DFT results

gaseous HfCl(NH2), name: amidochlorohafnium by binary-encounter-Bethe (BEB) theory on Hartree-Fock orbitals with an ωB97M-V threshold (remark: not checked against measurements; Hartree-Fock's electronic state may differ from DFT's; the spin-orbit correction may lower a closed shell slightly too much) => total ionization cross section at an incident electron energy of 50 eV 10.6 Å², total ionization cross section at an incident electron energy of 70 eV 10.8 Å², total ionization cross section at an incident electron energy of 100 eV 10.2 Å², total ionization cross section at an incident electron energy of 200 eV 7.84 Å², total ionization cross section at an incident electron energy of 500 eV 4.52 Å², total ionization cross section at an incident electron energy of 1000 eV 2.72 Å²